Calculated properties

* InGa2Al3P6 (C2), (100) surface, 5.9 Å film: N12-SX computed electronic band gap 1.20 eV
* V2MoCr (Fm-3m), Nb substituting for Mo, 1 in 8: hybrid DFT (HSE06) density of states N(E) averaged over approximately E_F ± 0.4 eV 0.795 states/eV per atom
* BaAu2SiSe4 (I222): DFT (r2SCAN) volume 27.8 Å^3/atom
* BaLaNO (Pca21), neutral N_i center, 32 atoms per supercell: r²SCAN+D4 total spin magnetic moment of the cell 1 μ_B, maximum local spin moment 0.194 μ_B
* Bi3Sb2Se2 (P-1): WC density of states N(E) averaged over approximately E_F ± 0.4 eV 0.332 states/eV per atom
* RuPt (P-6m2): SevenNet-l3i5 (machine-learned potential) volume 14.9 Å^3/atom
* La3IrPt2 (C2/m), Ag_Pt center (site 2 of 2), site fraction 1/12: DFT (r2SCAN) unit-cell edge length a 13.94 Å, unit-cell edge length b 4.605 Å, unit cell dimension c 9.835 Å, mean dopant-site bond length (CN = 8) 3.041 Å, atomic volume change ΔΩ/Ω_0 0.687 %
* AuGa2 (I4/mmm), Zn substituting for Ga, under -1% of biaxial strain in the (001) plane, 1 in 16: vdW-DF-C09 (remark: doubtful: it includes the strain energy of another functional's geometry) energy of substitution 0.19 eV
* ScPt12Sn3 (P4/mmm), neutral V_Sn center (site 2 of 2), 32-atom simulation cell, with respect to the elemental phases: hybrid DFT (HSE06) (remark: doubtful: it includes the strain energy of another functional's geometry) energy of formation 3.27 eV
* LuMoO4 (C2/c), La_Lu center, site fraction 1/4: DFT (r2SCAN) unit-cell edge length a 6.970 Å, unit-cell edge length b 11.02 Å, unit cell dimension c 5.054 Å, mean dopant-site bond length (CN = 8) 2.456 Å, atomic volume change ΔΩ/Ω_0 3.981 %
* V3PdCu (I4mm), (110) surface, 8.5 Å film: DFT (r2SCAN) surface energy 2.28 J/m^2
* Sc3Ru2PdIn3 (P-62m), (10-10) facet, 13.2 Å thin film: PET-OMAD-S (machine-learned potential) surface energy 1.36 J/m^2
* Bi4TeSe3S2 (Cm): r²SCAN+D3(BJ) effective mass of electrons 0.16 m₀
* HfZr3Sb2As2 (P3m1), neutral V_Zr center (site 2 of 3), 32 atoms per supercell: rev-vdW-DF2 density of states N(E) averaged over approximately E_F ± 0.4 eV 0.459 states/eV per atom
* TiMoCoAl (F-43m), W_Mo center, site fraction 1/8: DFT (r2SCAN) density of states N(E) averaged over approximately E_F ± 0.4 eV 0.584 states/eV per atom, degree of spin polarisation around E_F 9.35 %, total spin magnetic moment of the cell 31.05 μ_B, maximum local spin moment 1.848 μ_B
* Ti2Nb2CN3 (P4/mmm), (1 1 0) facet, 6.5 Å thin film: HISS (remark: doubtful) density of states N(E) averaged over approximately E_F ± 0.2 eV 0.304 states/eV per atom
* BaBePH (P3m1): DD-RSH-CAM computed electronic band gap 2.15 eV
* Hf4ZrC2N3 (C2/m), (1 0 0) facet, 14.0 Å thin film: DFT (PBEsol) work function Φ 3.80 eV
* CsKTl2Se4 (I422): DFT (PBEsol) v_L (polycrystal) 2.377 km s⁻¹, shear sound speed (polycrystalline) 1.314 km s⁻¹, Debye temperature from elastic wave velocities 138.6 K
* La2Ni2Ga (C2/c), (0 1 0) facet, 11.0 Å thin film: hybrid DFT (HSE06) density of states N(E) averaged over approximately E_F ± 0.2 eV 0.606 states/eV per atom
* Sc4Sb2PS (Cmmm): DFT (PBEsol) volume 21.3 Å^3/atom
* RbTiSe2 (C2/c), (0 0 1) facet, 8.3 Å thin film: hybrid DFT (HSE06) computed electronic band gap 1.42 eV
* Cu3Co2Pt4 (C2/m): DFT (r2SCAN) volume 13.4 Å^3/atom
* 2H-AlP: HSE06@PBE computed direct gap E_g,dir 3.228 eV [observed: AlP (F-43m): smallest direct gap 3.62 eV]